Calculated properties

Q: What does harmonic transition-state theory on rev-vdW-DF2 give for *CCHCCH₂O + *O → *CCHCCHO + *OH on Ru(101̄1) (remark: this method missed its lab check on barriers)?
A: The log10 of the forward rate constant in s⁻¹ (200 °C, per site at unit coverages) is -1.9, the log10 of the forward rate constant in s⁻¹ (300 °C, per site at unit coverages) is 0.8, the log10 of the forward rate constant in s⁻¹ (400 °C, per site at unit coverages) is 2.7 and the log10 of the backward rate constant in s⁻¹ (300 °C, per site at unit coverages) is 0.9.

Q: What does harmonic transition-state theory on RPBE//rev-vdW-DF2 give for the splitting of surface-bound NH₃ into surface-bound NH₂ and H on the molybdenum (110) surface already carrying 1.7 cyclopentadienyl ligands per square nanometer (A = 1.75 nm²)?
A: The log10 of the forward rate constant in s⁻¹ (200 °C) is 3.9, the log10 of the forward rate constant in s⁻¹ (300 °C) is 5.3, the log10 of the forward rate constant in s⁻¹ (400 °C) is 6.3 and the log10 of the backward rate constant in s⁻¹ (300 °C, per site at unit coverages) is -0.7.

Task: estimate the harmonic transition-state theory on r2SCAN+rVV10//rev-vdW-DF2 result for *CH₃ + *O → *CH₂ + *OH on Rh(111) (remark: the same calculation in rev-vdW-DF2 missed its lab check on barriers; the slab's lower magnetic state isn't used).
Answer: log10 of the forward rate constant in s⁻¹ (200 °C, per site at unit coverages) -0.4, log10 of the forward rate constant in s⁻¹ (300 °C, per site at unit coverages) 2.0, log10 of the forward rate constant in s⁻¹ (400 °C, per site at unit coverages) 3.7 and log10 of the backward rate constant in s⁻¹ (300 °C, per site at unit coverages) 2.2

Q: What does harmonic transition-state theory on r2SCAN+rVV10//rev-vdW-DF2 give for the reaction H2* + Cl* → HCl* + H* on Ir(111) (remark: the same calculation in rev-vdW-DF2 missed its lab check on barriers; only an estimate, as no saddle converged)?
A: The log10 of the forward rate constant in s⁻¹ (200 °C, per site at unit coverages) is 6.8, the log10 of the forward rate constant in s⁻¹ (300 °C, per site at unit coverages) is 7.3, the log10 of the forward rate constant in s⁻¹ (400 °C, per site at unit coverages) is 7.7 and the log10 of the backward rate constant in s⁻¹ (300 °C, per site at unit coverages) is 10.8.

Q: What does harmonic transition-state theory on r2SCAN+rVV10//rev-vdW-DF2 give for the reaction H2* + Cl* → HCl* + H* on Si/Ti-terminated C54-TiSi2(131) (axes a < b < c) (remark: the same calculation in rev-vdW-DF2 missed its lab check on barriers; freeing the products takes more than this barrier; a reactant or product has no intact minimum)?
A: The log10 of the forward rate constant in s⁻¹ (200 °C, per site at unit coverages) is -4.7, the log10 of the forward rate constant in s⁻¹ (300 °C, per site at unit coverages) is -1.9 and the log10 of the forward rate constant in s⁻¹ (400 °C, per site at unit coverages) is 0.0.